Computed values

formula; space group; functional; result
AgCa4O5; I4/m, No. 87; r2SCAN; magnetization M 0.00 μB/atom
SnCu2O5; C2/c, No. 15; r²SCAN+rVV10; formation energy per atom -1.01 eV per atom